{"compound": "bare, unpassivated amorphous InGaZnO4", "system": "C atom (in C6H18N3Ti; bonded to 3 H and N; one of 6 alike) of reacted Ti(NMe2)4 (split into C6H18N3Ti (on O and Zn) and C2H6N (on Ga)), coverage 0.86 per nm²", "method": "r²SCAN ΔSCF on r²SCAN+rVV10 geometries", "remark": "not checked against measurements; one small patch, and a learned potential made the glass; other products may be lower", "core-level C 1s binding-energy shift (relative to C bonded to 3 H and N in gaseous Ti(NMe2)4) [eV]": 0.94, "initial-state part of the C 1s shift (relative to C bonded to 3 H and N in gaseous Ti(NMe2)4) [eV]": 1.97, "final-state (screening) part of the C 1s shift (relative to C bonded to 3 H and N in gaseous Ti(NMe2)4) [eV]": -1.03}
{"compound": "splitting of surface-bound NH3 into surface-bound NH2 and one H adatom on Mo(110) with C6H5C2H5 preadsorbed at an areal density of 1.1 nm⁻²", "system": "1.75 nm² cell, PhEt: ethylbenzene", "method": "optB88-vdW//rev-vdW-DF2", "remark": "the same calculation in rev-vdW-DF2 missed its lab check on clean surfaces' barriers; the clean surface's cell may differ in width", "energy of the transition state less that on the clean surface, both relative to the gas [eV]": 0.10}
{"compound": "a 2-atom Ru cluster on bare TiN(111), ending in Ti", "system": "lowest form found, unreacted with the surface", "method": "DFT-PBEsol", "remark": "the same calculation in r2SCAN+rVV10 missed its lab check; includes a change of the slab's own moment; the program warned about an electronic state; the slab's magnetism may be an artefact", "binding energy per atom against isolated adatoms (positive if bound) [eV]": -0.01, "energy to detach one atom as an isolated adatom [eV]": -0.02}
{"compound": "HfSiO4", "space_group": "I41/amd", "system": "vacancy of Si, charge -1, spin 1/2, about C1 symmetry, nucleus: O with 1 Si at 1.63 Å and 2 Hf at 2.14 to 2.22 Å, 2.65 Å from the atom with the most spin", "method": "PBEsol on HSE06 geometries", "remark": "the sign means little, as η is near 1", "quadrupole coupling eQVzz/h of ¹⁷O [MHz]": -2.30}
{"compound": "the reaction MoO2Br* → MoOBr* + O* on Mo/N-terminated β-Mo2N(001)", "method": "rev-vdW-DF2", "remark": "this method puts whole depositions too far uphill", "reaction energy (each species adsorbed separately) [eV]": 0.24}
{"compound": "L12 YPt3", "space_group": "Pm-3m", "system": "r2SCAN structure", "method": "r²SCAN + spin-orbit coupling", "mean Fermi velocity [×10⁵ m/s]": 4.67}
{"compound": "W(110) with an adlayer of Zn atoms", "system": "1.14 nm² cell", "method": "RPBE//rev-vdW-DF2", "remark": "not checked against measurements", "mean adsorption energy per adsorbate (negative if bound) (0.9 per nm²) [eV]": -1.15, "mean adsorption energy per adsorbate (negative if bound) (14.1 per nm²) [eV]": -1.48, "mean adsorption energy per adsorbate (negative if bound) (17.6 per nm²) [eV]": -1.20, "mean adsorption energy per adsorbate (negative if bound) (18.4 per nm²) [eV]": -1.17}
{"compound": "monoclinic ZrO2, space group P21/c, with Sc on 12.5% and Nb on 12.5% of cation sites", "system": "stress-free, one quasi-random Zr24Sc4Nb4O64 cell", "method": "DFT (LDA)", "mean static permittivity (at fixed strain)": 20.8, "lowest principal static permittivity (at fixed strain)": 16.7, "middle principal static permittivity (at fixed strain)": 21.8, "highest principal static permittivity (at fixed strain)": 23.8}